crystal  system  functional  remark  ΔE_ads (negative means binding) [eV]
Hf(OEt)4 adsorbed on amorphous SiO2 with 4.1 OH per nm²  molecular adsorbate, areal density 0.34 nm⁻²  HSE06-D3//r2SCAN+rVV10  the same calculation in r2SCAN+rVV10 missed its lab check; one small patch, and a learned potential made the glass; counts from the monomer, though the vapour can be largely dimers; the surface is metastable, as it has a lower form; at best metastable, as a reacted form is lower in r2SCAN+rVV10  -1.50